We ran LAK ΔSCF on r2SCAN geometries on a Ru atom (bonded to 11 Ru at 2.55 to 2.75 Å; 2.6 Å from the defect's centre; 2.1 Å into the electrode from the electrode's outer plane) at a Ru vacancy (4.2 Å into the electrode from the electrode's outer plane) in a stack of amorphous SiO2 capacitor with Ru(0001) electrodes and 1.1 excess O atoms per nm² (remark: atoms' shifts narrowly missed their lab check; one small model of the interface) and found that its Ru 3d core-level shift relative to the same atom in the defect-free structure is -0.16 eV.